r²SCAN+U predicts that Y2NiPtO6 (P21/c) has an energy above the ground-state hull of 23 meV/atom, a mass density of 7.66 g/cm³ and an E_form (SOC) of -2.510 eV per atom.
r²SCAN+rVV10 shifted to the HSE06 gap gives C8H14Cl4CuN4S2 (P-1, No. 2) a refractive index in the long-wavelength limit of 1.76, a high-frequency relative permittivity of 3.11, a real part of the complex refractive index at 589 nm of 1.82, a zero-frequency electronic birefringence Δn(0) of 0.135, a birefringence value (Δn) at λ = 589 nm of 0.158 and a direct absorption onset at α = 1 μm⁻¹ of 2.04 eV.
DFT (r2SCAN) predicts that Ag2Rh2Mg3 (Cmmm, No. 65) has an orbital-resolved DOS at E_F for Rh 4d (eV⁻¹ per Rh atom) of 0.38 and an orbital-resolved DOS at E_F for Ag 4d (eV⁻¹ per Ag atom) of 0.022.
DFT (r2SCAN) gives TiLiCsF6 (Pbcn, No. 60) an absolute value of the nuclear quadrupole coupling constant of titanium of 6.96 MHz and a highest pure quadrupole resonance frequency of titanium of 1.39 MHz.
DFT (r2SCAN) gives Pt7Nb (C2/m, No. 12) a volume-normalized absorption cross section of a small nanosphere in water (400–700 nm) of 9.2 μm²/μm³ and a volume-normalized absorption cross section of a small nanosphere in water (700–1350 nm) of 2.5 μm²/μm³.
DFT (r2SCAN) predicts that Pt2Si3 (P63/mmc, No. 194) has a reflectance trough wavelength of 480 nm and a reflectivity at the bottom of the spectral dip of 40 %.
DFT (r2SCAN) predicts that NiMoV (P4/nmm, No. 129) has an avg. Bader vol. (V) of 10.1 Å3, an avg. Bader vol. (Mo) of 16.2 Å3 and an avg. Bader vol. (Ni) of 13.0 Å3.
r²SCAN+rVV10 predicts that MoVSe4 (P-6m2, No. 187) has a principal EFG component V_zz at the V site of -5.48 ×10²¹ V/m², a η of the EFG at V of 0.00, an absolute value of the nuclear quadrupole coupling constant of vanadium of 6.89 MHz, a highest pure quadrupole resonance frequency of vanadium of 1.48 MHz, a principal EFG component V_zz at the Mo site of -7.28 ×10²¹ V/m² and a η of the EFG at Mo of 0.00.
DFT (r2SCAN) gives Ti3Ge (Pmmn, No. 59) a largest local spin moment inside an integration sphere of 0.45 μB, an average spin splitting in the highest 1 eV of occupied states of 0.050 eV, an average spin splitting within 1 eV above the conduction band minimum of 0.049 eV, a maximum current spin polarization of 7 % and an energy of the most stable non-altermagnetic spin configuration with respect to the most stable altermagnetic one of 0.3 meV per magnetic atom.
r²SCAN+rVV10 predicts that Sn2TlCl6 (C2/m, No. 12) has a closest Sn–Cl contact distance of 2.47 Å and a closest Tl–Cl contact distance of 3.16 Å.
DFT (r2SCAN) predicts that Ga4Pd3IrY2 (P-4m2, No. 115) has a stiffness coefficient c11 of 150 GPa, a stiffness coefficient c12 of 118 GPa, a stiffness coefficient c13 of 116 GPa, a stiffness coefficient c33 of 154 GPa, a stiffness coefficient c44 of 36.5 GPa and a stiffness coefficient c66 of 47.6 GPa.
DFT (r2SCAN) predicts that In8Pd4Y (I4/mmm, No. 139) has a CIE L* of 82, a color coordinate a* of -1, a yellowness (b*) of 2 and a chroma (C*_ab) of 2.